crystal & system & method & remark & mean out-of-plane polar cation–anion off-centring in the bulk material [Å] \\
\hline
polar o-phase (Pca21) Hf0.5Zr0.5O2 (111) layer between two grounded Pt (111) contacts & 6 cation planes thick, ordered alloy, fcc Pt strained to fit the film, abrupt single-domain model, polarization counted from cubic fluorite, with Ta in place of all the outermost cations and 1/2 O added for each outermost cation at its top interface, polarized toward the top interface & r2SCAN+rVV10 & not checked against measurements & 0.17 \\